Calculated properties

crystal; symmetry; system; functional; remark; result
hydroxylated (-111)-oriented monoclinic HfO2 surface with 2.3 × 10¹⁴ terminal and 2.3 × 10¹⁴ bridging OH per cm²; -; band of the Si-O stretch of O bonded to Hf and Si (one mode per cell) at the reacting site after the step O-H* + SiMe2(NMe2)2 → O-SiMe2(NMe2)* + HNMe2, supercell cross-section 1.3 nm²; rev-vdW-DF2; "not checked against measurements; the product may have lower forms"; out-of-plane IR intensity per cell 140 km/mol
amorphous phase of InGaZnO4 (270 K/ps quench); -; "O atom (bonded to 1 In, 1 Ga and 1 Zn; 2.80 Å from the defect) at an O vacancy (charge 0; the missing O was bonded to 2 In and 1 Ga; nearest metals In at 1.0 Å, In at 2.2 Å, Ga at 2.9 Å, Ga at 3.4 Å and Zn at 3.7 Å)"; DFT-r2SCAN; "such values missed their lab check; a learned potential made the glass; the structure isn't a minimum in HSE06"; "¹⁷O QCC (C_Q) 5.32 MHz; quadrupole asymmetry parameter η 0.29"
dehydrated amorphous SiO2 with 1.4 free OH groups per nm² and strained, exposed Si atoms; -; "reaction MoCl5 → MoCl4* + Cl* at a full inhibitor layer of aniline (bound by aniline → C6H6N* + H*; 1.4 per nm²), less one molecule per cell,, simulation cell cross-section 1.45 nm²"; rev-vdW-DF2//r2SCAN+rVV10; "not checked against measurements; one patch of a glass that a learned potential made; the slab has a lower form"; reaction energy before product desorption, relative to the separated reactants -1.75 eV
Pd-substituted Ru(0001) with 25% Pd in the first atomic layer; -; -; DFT-PBEsol; the added element's arrangement is assumed; work function 5.1 eV
alpha-Al2O3; R-3c; Ag-on-Al substitution (Ag_Al), ground-state configuration in each charge state; DFT-r2SCAN; "the supercell may bias an open shell's anisotropy; not checked against measurements"; "P_min (q = 0), lowest principal value of the elastic dipole tensor Pij (P > 0 for expansion) 13.7 eV; intermediate eigenvalue of the elastic dipole tensor in charge state 0 (positive for lattice expansion) 15.9 eV; largest principal value of the elastic dipole tensor in charge state 0 (positive for lattice expansion) 15.9 eV"